DFT results

Task: estimate the r2SCAN+U+rVV10 result for Tl3VI6 (R3).
Answer: theoretical least direct gap 0.73 eV

Q: What does r2SCAN+U give for MnSbO₄ (I4₁md) (remark: the magnetic order is undecided)?
A: The largest atomic moment is 3.40 μB, the magnetisation is 0.71 T, the size of the spin polarisation at Fermi level is 100 % and the lead of parallel spins over the best other order is 1.9 meV per magnetic atom.

Task: estimate the DFT-PBE result for EuNa₄Si₂Te₆ (C2/m).
Answer: net moment 0.54 μB/atom

Q: What does r2SCANh give for MoLi₄O₅ (I4)?
A: The energy of formation is -2.25 eV/atom.

Task: estimate the DFT-r2SCAN result for InLu₃N₄ (Pm-3m).
Answer: net moment 0.00 μB/atom

Task: estimate the DFT-r2SCAN result for SmAl3Ge (I4mm) (remark: 4f moments left out).
Answer: net moment 0.00 μB/atom

Q: What does r2SCAN+U give for Li2VTe2O9 (P-1) (remark: the magnetic order is undecided)?
A: The largest atomic moment is 0.75 μB, the magnetisation is 0.07 T and the lead of parallel spins over the best other order is -0.2 meV per magnetic atom.

Q: What does DFT-r2SCAN give for NiF4 (C2/m)?
A: The density is 3.84 g/cm³ and the cohesive energy is 3.15 eV/atom.